Computed values

Formula; Case; Method; Remark; Migration barrier of the Ni_Cu–V_Cu complex in the [1̄01] direction [eV]; Migration barrier of the Ni_Cu–V_Cu complex in the [12̄1] direction [eV]; E_m of the Ni interstitial/interstitialcy along [1̄01] [eV]; E_m of the Ni interstitial/interstitialcy along [12̄1] [eV]
Ni transport along the coincidence interface of Cu(111) with β-Si₃N₄(0001); near-coincidence 9:1 cell, rotated through 0°, Si₃N₄ layer under -0.3% and -0.3% in-plane strain; DFT (r2SCAN); "this method missed its lab check; an idealized interface"; 1.35; 1.35; 2.09; 2.09